the aqueous cleavage of the Ge-H bond of GeH(GeH3)2-H (a cluster model of germanium) by water (helped by ethylenediamine) (3 further explicit waters, etchant at 1 mol/L, associative path) was studied in ωB97M-V/C-PCM//B3LYP-D4 (remark: this method missed its lab check), where its Gibbs energy of the reactant complex relative to the separated reactants (25 °C) equals 39.4 kJ/mol, its Gibbs energy of the first transition state relative to the separated reactants (Ge-O forms, 25 °C) equals 140.4 kJ/mol, its Gibbs energy of the first intermediate relative to the separated reactants (adduct, 25 °C) equals 129.5 kJ/mol, its Gibbs energy of the second intermediate relative to the separated reactants (with the bond broken and a new group on the center, 25 °C) equals 155.6 kJ/mol and its Gibbs energy of the product complex relative to the separated reactants (25 °C) equals 31.9 kJ/mol.